| Crystal | Case | Functional | Ionization potential [eV] |
|---|---|---|---|
| B1 rubidium chloride (001) | 16.7 Å thick layer | GGA-PBE | 6.01 |